Calculated properties

According to r²SCAN+rVV10, 6.25 cat.% Al + 6.25 cat.% Y co-doped tetragonal Hf0.5Zr0.5O2 (P42/nmc) with compensating O vacancies on 3.12% of O sites (fully relaxed, single Hf14Zr14Al2Y2O62 SQS) (remark: the tetragonal cell is distorted, and is tetragonal only on average) has an average transverse effective charge Z*_T of Al of 3.14 e, an average transverse effective charge Z*_T of Hf of 5.16 e, an average transverse effective charge Z*_T of Zr of 5.30 e, an average transverse effective charge Z*_T of Y of 3.97 e and an average transverse effective charge Z*_T of O of -2.59 e.
According to r²SCAN+rVV10, wurtzite-structure Al0.83Sc0.17N with 8.33% of its cation sites occupied by Lu (fully relaxed, single Al36Sc8Lu4N48 SQS) has a mean Born effective charge of aluminum at right angles to the c axis of 2.61 e, a mean Born effective charge of aluminum parallel to the c axis of 2.73 e, a mean Born effective charge of lutetium at right angles to the c axis of 2.74 e, a mean Born effective charge of lutetium parallel to the c axis of 3.12 e, a mean Born effective charge of scandium at right angles to the c axis of 3.02 e and a mean Born effective charge of scandium parallel to the c axis of 3.28 e.
At the r²SCAN+rVV10 level, polar orthorhombic (Pca21) Hf0.5Zr0.5O2 with Al on 12.5% of the cation sites, Ti on 6.25% of the cation sites and compensating vacancies on 3.12% of the O sites (stress-free, one quasi-random Hf13Zr13Al4Ti2O62 cell) (remark: a more distorted form of the stress-free polar phase is lower) shows an average transverse effective charge Z*_T of Al of 3.33 e, an average transverse effective charge Z*_T of Hf of 5.14 e, an average transverse effective charge Z*_T of Zr of 5.26 e, an average transverse effective charge Z*_T of Ti of 5.12 e and an average transverse effective charge Z*_T of O of -2.56 e.
According to r²SCAN+rVV10, wurtzite-structure AlN with 50% of its cation sites occupied by Sc ((0001) film, in-plane biaxial strain +1%, a single quasi-random Al24Sc24N48 configuration) has a mean Born effective charge of aluminum at right angles to the c axis of 2.69 e, a mean Born effective charge of aluminum parallel to the c axis of 2.95 e, a mean Born effective charge of scandium at right angles to the c axis of 3.05 e, a mean Born effective charge of scandium parallel to the c axis of 3.41 e, a mean Born effective charge of nitrogen at right angles to the c axis of -2.87 e and a mean Born effective charge of nitrogen parallel to the c axis of -3.18 e.
According to r²SCAN+rVV10, Be-Hf co-doped wurtzite AlN with 12.5% Be and 12.5% Hf on the cation sites (fully relaxed, single Al36Be6Hf6N48 SQS) has a mean Born effective charge of aluminum at right angles to the c axis of 2.59 e, a mean Born effective charge of aluminum parallel to the c axis of 2.77 e, a mean Born effective charge of hafnium at right angles to the c axis of 3.54 e, a mean Born effective charge of hafnium parallel to the c axis of 4.20 e, a mean Born effective charge of beryllium at right angles to the c axis of 1.82 e and a mean Born effective charge of beryllium parallel to the c axis of 1.85 e.
At the r²SCAN+rVV10 level, B-Y co-doped wurtzite AlN with 16.7% B and 16.7% Y on the cation sites (fully relaxed, single Al32B8Y8N48 SQS) shows a mean Born effective charge of aluminum at right angles to the c axis of 2.61 e, a mean Born effective charge of aluminum parallel to the c axis of 2.74 e, a mean Born effective charge of boron at right angles to the c axis of 2.15 e, a mean Born effective charge of boron parallel to the c axis of 2.56 e, a mean Born effective charge of yttrium at right angles to the c axis of 3.37 e and a mean Born effective charge of yttrium parallel to the c axis of 3.58 e.
At the r²SCAN+rVV10 level, wurtzite-structure Al0.67Sc0.33N with 16.7% of its cation sites occupied by Y ((0001) film, in-plane biaxial strain -2%, a single quasi-random Al24Sc16Y8N48 configuration) shows a mean Born effective charge of aluminum at right angles to the c axis of 2.67 e, a mean Born effective charge of aluminum parallel to the c axis of 2.69 e, a mean Born effective charge of scandium at right angles to the c axis of 3.04 e, a mean Born effective charge of scandium parallel to the c axis of 3.26 e, a mean Born effective charge of yttrium at right angles to the c axis of 3.25 e and a mean Born effective charge of yttrium parallel to the c axis of 3.36 e.
According to r²SCAN+rVV10, wurtzite-structure AlN with 33.3% of its cation sites occupied by Y ((0001) film, in-plane biaxial strain +3%, a single quasi-random Al32Y16N48 configuration) has a mean Born effective charge of aluminum at right angles to the c axis of 2.64 e, a mean Born effective charge of aluminum parallel to the c axis of 2.76 e, a mean Born effective charge of yttrium at right angles to the c axis of 3.13 e, a mean Born effective charge of yttrium parallel to the c axis of 3.46 e, a mean Born effective charge of nitrogen at right angles to the c axis of -2.80 e and a mean Born effective charge of nitrogen parallel to the c axis of -2.99 e.
According to r²SCAN+rVV10, monoclinic Hf0.5Zr0.5O2 of space group P21/c doped with Al (3.12% of cation sites) and Sc (3.12% of cation sites), compensated by vacancies on 1.56% of O sites (fully relaxed, single Hf15Zr15AlScO63 SQS) has an average transverse effective charge Z*_T of Al of 3.34 e, an average transverse effective charge Z*_T of Hf of 5.14 e, an average transverse effective charge Z*_T of Zr of 5.22 e, an average transverse effective charge Z*_T of Sc of 3.96 e and an average transverse effective charge Z*_T of O of -2.58 e.
According to r²SCAN+rVV10, 12.5 cat.% Al + 6.25 cat.% Ti co-doped tetragonal ZrO2 (P42/nmc) with compensating O vacancies on 3.12% of O sites (fully relaxed, single Zr26Al4Ti2O62 SQS) (remark: the tetragonal cell is distorted, and is tetragonal only on average) has an average transverse effective charge Z*_T of Al of 3.19 e, an average transverse effective charge Z*_T of Zr of 5.28 e, an average transverse effective charge Z*_T of Ti of 4.93 e and an average transverse effective charge Z*_T of O of -2.58 e.
At the r²SCAN+rVV10 level, wurtzite-structure Al0.83Sc0.17N with 2.08% of its cation sites occupied by Y (fully relaxed, single Al39Sc8YN48 SQS) shows a mean Born effective charge of aluminum at right angles to the c axis of 2.59 e, a mean Born effective charge of aluminum parallel to the c axis of 2.73 e, a mean Born effective charge of yttrium at right angles to the c axis of 3.22 e, a mean Born effective charge of yttrium parallel to the c axis of 3.22 e, a mean Born effective charge of scandium at right angles to the c axis of 2.97 e and a mean Born effective charge of scandium parallel to the c axis of 3.20 e.
According to r²SCAN+rVV10, the P21/c monoclinic phase of HfO2 with Al dopants on 6.25% of cation sites and Nb co-dopants on 6.25% (0% biaxial strain relative to the polar phase's (001) plane, lowest-energy orientation for this phase, one Hf28Al2Nb2O64 SQS cell) has an average transverse effective charge Z*_T of Al of 3.49 e, an average transverse effective charge Z*_T of Hf of 5.14 e, an average transverse effective charge Z*_T of Nb of 6.17 e and an average transverse effective charge Z*_T of O of -2.55 e.
At the r²SCAN+rVV10 level, wurtzite-structure AlN with 4.17% of its cation sites occupied by B ((0001) film, in-plane biaxial strain +1%, a single quasi-random Al46B2N48 configuration) shows a mean Born effective charge of aluminum at right angles to the c axis of 2.53 e, a mean Born effective charge of aluminum parallel to the c axis of 2.71 e, a mean Born effective charge of boron at right angles to the c axis of 2.42 e, a mean Born effective charge of boron parallel to the c axis of 2.31 e, a mean Born effective charge of nitrogen at right angles to the c axis of -2.53 e and a mean Born effective charge of nitrogen parallel to the c axis of -2.69 e.
According to r²SCAN+rVV10, Sr-Ge co-doped wurtzite AlN with 8.33% Sr and 8.33% Ge on the cation sites (fully relaxed, single Al40Sr4Ge4N48 SQS) has a mean Born effective charge of aluminum at right angles to the c axis of 2.56 e, a mean Born effective charge of aluminum parallel to the c axis of 2.70 e, a mean Born effective charge of strontium at right angles to the c axis of 2.30 e, a mean Born effective charge of strontium parallel to the c axis of 2.35 e, a mean Born effective charge of germanium at right angles to the c axis of 3.05 e and a mean Born effective charge of germanium parallel to the c axis of 3.37 e.
According to r²SCAN+rVV10, monoclinic HfO2 of space group P21/c doped with Al (12.5% of cation sites) and Ce (6.25% of cation sites), compensated by vacancies on 3.12% of O sites (fully relaxed, single Hf26Al4Ce2O62 SQS) has an average transverse effective charge Z*_T of Al of 3.33 e, an average transverse effective charge Z*_T of Hf of 5.10 e, an average transverse effective charge Z*_T of Ce of 5.21 e and an average transverse effective charge Z*_T of O of -2.52 e.
At the r²SCAN+rVV10 level, Al,Ce-codoped polar orthorhombic (Pca2_1) Hf0.5Zr0.5O2 with Al on 12.5% and Ce on 6.25% of the cation sites and compensating vacancies on 3.12% of the O sites (fully relaxed, single Hf13Zr13Al4Ce2O62 SQS) shows an average transverse effective charge Z*_T of Al of 3.37 e, an average transverse effective charge Z*_T of Hf of 5.15 e, an average transverse effective charge Z*_T of Zr of 5.28 e, an average transverse effective charge Z*_T of Ce of 5.37 e and an average transverse effective charge Z*_T of O of -2.58 e.
According to r²SCAN+rVV10, 3.12 cat.% Al + 3.12 cat.% Ga co-doped tetragonal ZrO2 (P42/nmc) with compensating O vacancies on 1.56% of O sites (fully relaxed, single Zr30AlGaO63 SQS) has an average transverse effective charge Z*_T of Al of 3.24 e, an average transverse effective charge Z*_T of Zr of 5.38 e, an average transverse effective charge Z*_T of Ga of 3.33 e and an average transverse effective charge Z*_T of O of -2.67 e.
At the r²SCAN+rVV10 level, Mg-Ta co-doped wurtzite AlN with 16.7% Mg and 8.33% Ta on the cation sites ((0001) film, in-plane biaxial strain +1%, a single quasi-random Al36Mg8Ta4N48 configuration) shows a mean Born effective charge of aluminum at right angles to the c axis of 2.60 e, a mean Born effective charge of aluminum parallel to the c axis of 2.74 e, a mean Born effective charge of magnesium at right angles to the c axis of 1.82 e, a mean Born effective charge of magnesium parallel to the c axis of 2.04 e, a mean Born effective charge of tantalum at right angles to the c axis of 3.64 e and a mean Born effective charge of tantalum parallel to the c axis of 4.31 e.
According to r²SCAN+rVV10, Al,Ga-codoped polar orthorhombic (Pca2_1) ZrO2 with Al on 6.25% and Ga on 6.25% of the cation sites and compensating vacancies on 3.12% of the O sites (fully relaxed, single Zr28Al2Ga2O62 SQS) (remark: the polar phase is strongly distorted) has an average transverse effective charge Z*_T of Al of 3.33 e, an average transverse effective charge Z*_T of Zr of 5.27 e, an average transverse effective charge Z*_T of Ga of 3.43 e and an average transverse effective charge Z*_T of O of -2.60 e.
At the r²SCAN+rVV10 level, tetragonal (P42/nmc) HfO2 with Al on 6.25% of the cation sites and V on 6.25% of the cation sites (stress-free, one quasi-random Hf28Al2V2O64 cell) (remark: the tetragonal cell is distorted, and is tetragonal only on average) shows an average transverse effective charge Z*_T of Al of 3.21 e, an average transverse effective charge Z*_T of Hf of 5.25 e, an average transverse effective charge Z*_T of V of 4.69 e and an average transverse effective charge Z*_T of O of -2.54 e.
According to r²SCAN+rVV10, wurtzite-structure Al0.67Sc0.33N with 16.7% of its cation sites occupied by La ((0001) film, in-plane biaxial strain +1%, a single quasi-random Al24Sc16La8N48 configuration) has a mean Born effective charge of aluminum at right angles to the c axis of 2.69 e, a mean Born effective charge of aluminum parallel to the c axis of 2.71 e, a mean Born effective charge of scandium at right angles to the c axis of 3.06 e, a mean Born effective charge of scandium parallel to the c axis of 3.42 e, a mean Born effective charge of lanthanum at right angles to the c axis of 3.90 e and a mean Born effective charge of lanthanum parallel to the c axis of 3.87 e.
According to r²SCAN+rVV10, Ca-Hf co-doped wurtzite AlN with 8.33% Ca and 8.33% Hf on the cation sites ((0001) film, in-plane biaxial strain +2%, a single quasi-random Al40Ca4Hf4N48 configuration) has a mean Born effective charge of aluminum at right angles to the c axis of 2.58 e, a mean Born effective charge of aluminum parallel to the c axis of 2.75 e, a mean Born effective charge of calcium at right angles to the c axis of 2.12 e, a mean Born effective charge of calcium parallel to the c axis of 2.33 e, a mean Born effective charge of hafnium at right angles to the c axis of 3.53 e and a mean Born effective charge of hafnium parallel to the c axis of 4.20 e.
At the r²SCAN+rVV10 level, wurtzite AlN with Gd on 16.7% of the cation sites ((0001) film at -3% biaxial strain, one quasi-random Al40Gd8N48 cell) shows a mean Born effective charge of aluminum at right angles to the c axis of 2.58 e, a mean Born effective charge of aluminum parallel to the c axis of 2.70 e, a mean Born effective charge of gadolinium at right angles to the c axis of 3.28 e, a mean Born effective charge of gadolinium parallel to the c axis of 3.40 e, a mean Born effective charge of nitrogen at right angles to the c axis of -2.70 e and a mean Born effective charge of nitrogen parallel to the c axis of -2.81 e.
According to r²SCAN+rVV10, monoclinic HfO2, space group P21/c, doped with aluminum (12.5% of cation sites) and containing 3.12% compensating oxygen vacancies (0% biaxial strain relative to the polar phase's (001) plane, lowest-energy orientation for this phase, one Hf28Al4O62 SQS cell) has an average transverse effective charge Z*_T of Al of 3.38 e, an average transverse effective charge Z*_T of Hf of 5.02 e and an average transverse effective charge Z*_T of O of -2.49 e.